Calculations on the reaction HfCp(NMe2)3 → C11H22HfN3* + H* (by C-H scission; HfCp(NMe2)3 = (cyclopentadienyl)tris(dimethylamido)hafnium) on bare Ru(0001) (1.01 nm² cell, gas at 10 Pa) with transition-state theory on rev-vdW-DF2//r2SCAN+rVV10 (remark: this method missed its lab check on sticking probabilities; crowded by its periodic images) yield a log10(r_net / s⁻¹) per site at 150 °C, competing reactions neglected of 4.1, a log10(r_net / s⁻¹) per site at 250 °C, competing reactions neglected of 4.1, a log10(r_net / s⁻¹) per site at 350 °C, competing reactions neglected of 4.0 and a log10(r_net / s⁻¹) per site at 450 °C, competing reactions neglected of 4.0. With transition-state theory on HSE06-D3(BJ)//r2SCAN+rVV10, we obtain for the reaction C5H7O2* + H* → Hacac at a full inhibitor layer of acetylacetone (enol) (bound by Hacac + OH* → C5H7O2* + H2O; 3.1 per nm²) on amorphous Ta2O5 with 4.7 OH/nm² (1.27 nm² of surface per supercell) (remark: r2SCAN+rVV10 missed its lab check on layers' densities and losses; a higher saddle may lie on the way; one patch of a glass that a learned potential made; other bonds change too; the loss may only thin the layer; the slab has a lower form) a log10(r_net / s⁻¹) per site at 150 °C, competing reactions neglected of 0.2, a log10(r_net / s⁻¹) per site at 250 °C, competing reactions neglected of 2.7, a log10(r_net / s⁻¹) per site at 350 °C, competing reactions neglected of 4.5 and a log10(r_net / s⁻¹) per site at 450 °C, competing reactions neglected of 5.8. With transition-state theory on rev-vdW-DF2//r2SCAN+rVV10, we obtain for the reaction O-[C5H13O2Si]* + Ru(EtCp)(dmpd) → O-Ru(EtCp)* + [C5H13O2Si]dmpd (Ru(EtCp)(dmpd) = (2,4-dimethylpentadienyl)(ethylcyclopentadienyl)ruthenium) at a full inhibitor layer of trimethoxy(propyl)silane (bound by Si(nPr)(OMe)3 + H* → SiC5H13O2* + CH4O; 2.8 per nm²) on amorphous SiO2 with 4.1 OH/nm² (lateral cell area 1.45 nm², under 10 Pa of gas) (remark: not checked against measurements; a structure isn't fully relaxed; from a constrained structure, not a true saddle; one patch of a glass that a learned potential made; the final products' energy is unknown; the slab has a lower form; with estimated vibrations) a log10(r_net / s⁻¹) per site at 150 °C, competing reactions neglected of -61.8, a log10(r_net / s⁻¹) per site at 250 °C, competing reactions neglected of -50.3 and a log10(r_net / s⁻¹) per site at 350 °C, competing reactions neglected of -42.5. Calculations on the reaction Ru(tmm)(CO)3 → Ru(tmm)(CO)2* + CO* (Ru(tmm)(CO)3 = tricarbonyl(trimethylenemethane)ruthenium) at a full inhibitor layer of pyrrole (bound by pyrrole → C4H4N* + ½ H2; 3.9 per nm²) on clean TiN (100) facet (lateral cell area 1.78 nm², under 10 Pa of gas) with transition-state theory on rev-vdW-DF2//r2SCAN+rVV10 (remark: not checked against measurements; from a constrained structure, not a true saddle; its electronic state is in doubt; the inhibitors move aside, over an unknown barrier; the product can fall back, so it assumes a further step that takes 1 s; with estimated vibrations) yield a log10(r_net / s⁻¹) per site at 150 °C, competing reactions neglected of -22.8, a log10(r_net / s⁻¹) per site at 250 °C, competing reactions neglected of -21.1 and a log10(r_net / s⁻¹) per site at 350 °C, competing reactions neglected of -19.9. Calculations on the reaction N-H* + AlCl3 → N-AlCl2* + HCl on a-Si3N4 with an areal density of 4.3 per nm² for NH2 and 4.3 per nm² for NH (lateral cell area 1.16 nm², under 10 Pa of gas) with transition-state theory on HSE06-D3(BJ)//r2SCAN+rVV10 (remark: r2SCAN+rVV10 missed its lab check on sticking probabilities; its edge-sharing tetrahedra may be unusually reactive; one patch of a glass that a learned potential made; the adsorbed by-product has given its proton to another atom; the slab has a lower form) yield a log10(r_net / s⁻¹) per site at 150 °C, competing reactions neglected of -1.7, a log10(r_net / s⁻¹) per site at 250 °C, competing reactions neglected of 1.2, a log10(r_net / s⁻¹) per site at 350 °C, competing reactions neglected of 3.1 and a log10(r_net / s⁻¹) per site at 450 °C, competing reactions neglected of 4.0. With transition-state theory on r2SCAN+rVV10, we obtain for the reaction HfCl4 → HfCl3* + Cl* at a full inhibitor layer of 1,2,4-triazole (bound by triazole → C2H3N3*; 2.7 per nm²) on bare W(110) (1.48 nm² cell, gas at 10 Pa) (remark: not checked against measurements; the product can fall back, so it assumes a further step that takes 1 s; with estimated vibrations) a log10(r_net / s⁻¹) per site at 150 °C, competing reactions neglected of 4.1, a log10(r_net / s⁻¹) per site at 250 °C, competing reactions neglected of 3.9 and a log10(r_net / s⁻¹) per site at 350 °C, competing reactions neglected of 2.3. With transition-state theory on optB88-vdW//r2SCAN+rVV10, we obtain for the reaction [C2H5O]* + HfI4 → I* + [C2H5O]HfI3 at a full inhibitor layer of ethanol (bound by EtOH + OH* → C2H5O* + H2O; 5.9 per nm²) on amorphous HfO2 with 6.7 OH/nm² (lateral cell area 1.19 nm², under 10 Pa of gas) (remark: not checked against measurements; from a constrained structure, not a true saddle; in the adsorbed product the ligand only bridges to the surface; one patch of a glass that a learned potential made; other bonds change too; the products lie above the transition state; with estimated vibrations) a log10(r_net / s⁻¹) per site at 150 °C, competing reactions neglected of 0.4, a log10(r_net / s⁻¹) per site at 250 °C, competing reactions neglected of -0.1 and a log10(r_net / s⁻¹) per site at 350 °C, competing reactions neglected of -0.4. With transition-state theory on HSE06-D3(BJ)//r2SCAN+rVV10, we obtain for the reaction O-H* + SiMe3(OMe) → O-SiMe3* + MeOH (SiMe3(OMe) = methoxytrimethylsilane) on amorphous Al2O3 with 7.2 OH/nm² (lateral cell area 1.11 nm², under 10 Pa of gas) (remark: r2SCAN+rVV10 missed its lab check on sticking probabilities; crowded by its periodic images; one patch of a glass that a learned potential made; the slab has a lower form) a log10(r_net / s⁻¹) per site at 150 °C, competing reactions neglected of -4.6, a log10(r_net / s⁻¹) per site at 250 °C, competing reactions neglected of -4.1, a log10(r_net / s⁻¹) per site at 350 °C, competing reactions neglected of -3.8 and a log10(r_net / s⁻¹) per site at 450 °C, competing reactions neglected of -3.5. With transition-state theory on rev-vdW-DF2//r2SCAN+rVV10, we obtain for the reaction HfCl4 → HfCl3* + Cl* at a full inhibitor layer of butylamine (bound by BuNH2 → C4H10N* + ½ H2; 6.1 per nm²) on bare Cu(111) (1.48 nm² cell, gas at 10 Pa) (remark: not checked against measurements; a product has no bond to the surface, and might desorb; an inhibitor lifts off the surface, over an unknown barrier; from a constrained structure, not a true saddle; includes a rearrangement of the surface; the inhibitors move aside, over an unknown barrier; the product can fall back, so it assumes a further step that takes 1 s; with estimated vibrations) a log10(r_net / s⁻¹) per site at 150 °C, competing reactions neglected of -5.2, a log10(r_net / s⁻¹) per site at 250 °C, competing reactions neglected of -4.5 and a log10(r_net / s⁻¹) per site at 350 °C, competing reactions neglected of -5.4. With transition-state theory on optB88-vdW//r2SCAN+rVV10, we obtain for the reaction O-H* + Ru(tmm)(CO)3 → O-Ru(CO)3(tmm·H)* (Ru(tmm)(CO)3 = tricarbonyl(trimethylenemethane)ruthenium) at a full inhibitor layer of butanethiol (bound by BuSH + OH* → C4H9S* + H2O; 2.7 per nm²) on amorphous TiO2 with 4.1 OH per nm² (1.46 nm² cell, gas at 10 Pa) (remark: not checked against measurements; a higher saddle may lie on the way; a surface atom is drawn up, over an unknown barrier; an unconfirmed saddle; one patch of a glass that a learned potential made; the product can fall back, so it assumes a further step that takes 1 s; with estimated vibrations) a log10(r_net / s⁻¹) per site at 150 °C, competing reactions neglected of -10.7, a log10(r_net / s⁻¹) per site at 250 °C, competing reactions neglected of -9.8 and a log10(r_net / s⁻¹) per site at 350 °C, competing reactions neglected of -10.5. With transition-state theory on rev-vdW-DF2//r2SCAN+rVV10, we obtain for the reaction O-H* + HfCl4 → O-HfCl3* + HCl at a full inhibitor layer of bis(dimethylamino)dimethylsilane (bound by SiMe2(NMe2)2 + 2 H* → SiC4H13N* + C2H7N; 2.0 per nm²), less one molecule per cell, on native oxide of tungsten, modeled as amorphous WO3 with 4.1 OH per nm² (lateral cell area 1.46 nm², under 10 Pa of gas) (remark: not checked against measurements; an unconfirmed saddle; one patch of a glass that a learned potential made; with estimated vibrations) a log10(r_net / s⁻¹) per site at 150 °C, competing reactions neglected of 4.2, a log10(r_net / s⁻¹) per site at 250 °C, competing reactions neglected of 4.1 and a log10(r_net / s⁻¹) per site at 350 °C, competing reactions neglected of 4.1. With transition-state theory on rev-vdW-DF2//r2SCAN+rVV10, we obtain for the reaction Si-H* + SiH3Cl → Si-SiH3* + HCl on 2×1-reconstructed Si(100) with both atoms of each dimer terminated by one H apiece (lateral cell area 1.18 nm², under 10 Pa of gas) (remark: this method missed its lab check on sticking probabilities; with estimated vibrations) a log10(r_net / s⁻¹) per site at 150 °C, competing reactions neglected of -15.9, a log10(r_net / s⁻¹) per site at 250 °C, competing reactions neglected of -12.6, a log10(r_net / s⁻¹) per site at 350 °C, competing reactions neglected of -10.3 and a log10(r_net / s⁻¹) per site at 450 °C, competing reactions neglected of -8.6. With transition-state theory on rev-vdW-DF2//r2SCAN+rVV10, we obtain for the reaction CoCp2 → Co(C5H5)* + C5H5* (CoCp2 = bis(cyclopentadienyl)cobalt) at a full inhibitor layer of acetylacetone (enol) (bound by Hacac → C5H7O2* + ½ H2; 2.7 per nm²) on clean Co(0001) (lateral cell area 1.47 nm², under 10 Pa of gas) (remark: not checked against measurements; a structure isn't fully relaxed; a surface atom is drawn up, over an unknown barrier; from a constrained structure, not a true saddle; the final products' energy is unknown; the inhibitors move aside, over an unknown barrier; with estimated vibrations) a log10(r_net / s⁻¹) per site at 150 °C, competing reactions neglected of -54.9, a log10(r_net / s⁻¹) per site at 250 °C, competing reactions neglected of -44.7 and a log10(r_net / s⁻¹) per site at 350 °C, competing reactions neglected of -37.7. With transition-state theory on rev-vdW-DF2//r2SCAN+rVV10, we obtain for the reaction MoOCl4 → MoCl4* + O* at a full inhibitor layer of butanal (bound by butanal → C4H7O* + ½ H2; 5.9 per nm²) on bare Mo(110) (1.54 nm² cell, gas at 10 Pa) (remark: not checked against measurements; a product has no bond to the surface, and might desorb; an unconfirmed saddle; each molecule is taken to wait as the bound ion; its electronic state is in doubt; the adsorbed precursor is ionized, so this holds only at about one per cell; the product can fall back, so it assumes a further step that takes 1 s; with estimated vibrations) a log10(r_net / s⁻¹) per site at 250 °C, competing reactions neglected of -10.3, a log10(r_net / s⁻¹) per site at 400 °C, competing reactions neglected of -6.4 and a log10(r_net / s⁻¹) per site at 550 °C, competing reactions neglected of -6.4.